First-principles data

Task: estimate the DFT (PBEsol) result for ScPb2TaO6 in Amm2.
Answer: lowest ω_opt(Γ) (< 0 if imaginary) 44.56 cm^-1, mean electronic dielectric constant ε∞ 6.251 and long-wavelength index of refraction (isotropic average) 2.500
Experimentally, ScPb2TaO6 (perovskite) has a refractive index of 2.589 (single crystal, at 457 nm, prism critical angle).

Q: What does hybrid DFT (HSE06) give for B2PAs in P-4m2, no. 115 (-1.5% equibiaxial strain in (100))?
A: The lowest ω_opt(Γ) (< 0 if imaginary) is 260.5 cm^-1.

Q: What does DFT (PBEsol) give for Nb2Ti2CN3 in P2/m, no. 10?
A: The lowest ω_opt(Γ) (< 0 if imaginary) is 196.9 cm^-1, the electron-phonon interaction constant lambda is 0.544 and the conduction-electron mean free path at 300 K is 4.279 nm.

Task: estimate the DFT (r2SCAN) result for SrAl4O7 in C2/c, no. 15 (uniaxial [010] strain of -2%).
Answer: lowest ω_opt(Γ) (< 0 if imaginary) 98.90 cm^-1, mean electronic dielectric constant ε∞ 2.664 and long-wavelength index of refraction (isotropic average) 1.632
Experimentally, unstrained SrAl4O7 (C2/c) has a refractive index of 1.64 (at 589 nm, greatest principal value).